- hydroxyl-covered monoclinic ZrO₂(001) with a bridging OH density of 7.5 × 10¹⁴ cm⁻², N atom (in C6H16HfN2; bonded to 2 C and Hf, and to Zr of the surface) of the adsorbed product of the step O-H* + O-Hf(NEtMe)3* → (O)2Hf(NEtMe)2* + HNEtMe (earlier: Hf(NEtMe)4 binds at O-H and loses NEtMe as HNEtMe), 0.93 nm⁻² coverage: r²SCAN+rVV10 (remark: the product may have lower forms) shortest N–C bond 1.46 Å, longest N–C bond length 1.48 Å, internuclear distance of the nitrogen-hafnium bond 2.22 Å, N–Zr bond length to the surface 2.43 Å, z coordinate relative to the highest non-hydrogen atom of the slab without adsorbate 1.2 Å